DFT results

Q: What does r2SCAN+rVV10 give for Ag(111) slab, initially bare, with S surface coverage of 3.5 atoms per square nanometre (0.86 nm² cell) (remark: from a provisional projection)?
A: The mean ICOHP of the intact Ag–Ag back bonds before modification, for surface Ag bonded to 1 S of the added atoms is -0.62 eV and the bond-averaged ICOHP for intact back bonds from surface Ag with 1 added S to neighboring Ag, after modification is -0.57 eV.

Task: estimate the DFT-HSE06 result for an O vacancy near the interface of HfO2/SiO2 on Si(001) (0.9 Å into the amorphous HfO2 from interface 3, the second interface of SiO2 with HfO2, at a site bonded to 2 Hf + 1 Si) (remark: one site in one model; this method missed its lab check).
Answer: isotropic part of the 29Si hyperfine tensor at the atom with the largest spin, charge state +1 -961.8 MHz

Task: estimate the RPBE on r2SCAN+rVV10 geometries result for a wurtzite ZnO(0001) capacitor with short-circuited Ag(111) electrodes (8 cation planes thick, fcc Ag strained to fit the film, abrupt single-domain model) (remark: the same calculation in HSE06 missed its lab check; sensitive to the k-mesh; a band edge is near the Fermi level in r2SCAN+rVV10, so carriers may spill into the film).
Answer: Schottky barrier for electrons ΦBn (P away from the contact) -0.13 eV, conduction-band offset from the electrode Fermi level (P toward the interface) -0.44 eV, Φp (P pointing away from the interface) 1.05 eV and Φp (P pointing toward the interface) 1.36 eV

Task: estimate the DFT-HSE06 result for N_O defect near the interface between amorphous Al2O3 and the amorphous InGaZn4O7 beneath it (0.3 Å into the amorphous Al2O3 from interface 1, at a site bonded to 1 Al + 1 Ga + 2 Zn) (remark: one site in one model; not converged with the cell's size; this method missed its lab check; includes rebonding).
Answer: total mass-weighted displacement, +1/-1 13.5 amu^½ Å

Q: What does LC-ωPBE-D3(BJ)/SMD//B3LYP-D4 give for aqueous-phase silicon–oxygen bond scission by F⁻ in silicon oxynitride modeled as the Si(OH)3-OSi(NH2)3 cluster (3 further explicit waters, etchant at 1 mol/L, associative path) (remark: this method missed its lab check)?
A: The ΔG(separated reactants → reactant complex) at 25 °C is 17.7 kJ mol⁻¹, the Gibbs free energy of the first transition state (Si-F bond formation) relative to the separated reactants at 25 °C is 53.1 kJ mol⁻¹, the Gibbs free energy of the intermediate (adduct) relative to the separated reactants at 25 °C is 40.6 kJ mol⁻¹, the ΔG‡(TS2) with respect to the separated reactants for Si–O bond scission at 25 °C is 67.3 kJ mol⁻¹ and the G(product complex) − G(separated reactants) at 25 °C is 39.4 kJ mol⁻¹.

Task: estimate the RPBE result for cluster of 6 Fe atoms on Cu(100) (lowest form found, unreacted with the surface) (remark: the same calculation in r2SCAN+rVV10 missed its lab check; rests on an intact structure that is metastable against reacting with the surface).
Answer: energy gain per atom on clustering of isolated adatoms (positive if clustering is favorable) 0.80 eV, reaction energy for cluster(N) → cluster(N−1) + isolated adatom, all adsorbed 0.73 eV, energy per atom above the bulk-metal reference 0.98 eV, cluster binding energy per atom with respect to atoms in vacuum (> 0 if bound) 3.29 eV, energy cost of dividing into two surface-bound clusters with 4 and 2 atoms 0.83 eV and energy cost of dividing into two surface-bound clusters with 3 and 3 atoms 1.12 eV

Task: estimate the r2SCAN+rVV10 result for the reaction O-H* + BBr3 → O-BBr2* + HBr (first ligand exchange) on hydroxylated monoclinic HfO2(-111), with 2.3 terminal OH and 2.3 bridging OH per nm² (1.31 nm² cell).
Answer: ZPE correction to the reaction energy from separated reactants to separated products -0.13 eV

Q: What does r2SCAN+rVV10//rev-vdW-DF2 give for the reaction MoO2(acac)2* → MoO(acac)2* + O* on Mo(321) precovered with 1.2 acac per nm² (1.67 nm² cell, acac: acetylacetonate) (remark: the same calculation in rev-vdW-DF2 missed its lab check on clean surfaces' barriers; the saddle has no imaginary mode on a rigid slab; the clean surface was searched harder than the layer; it binds differently on the clean surface)?
A: The coverage-induced shift of the transition-state energy from its clean-surface value, both relative to the gas phase is 1.00 eV.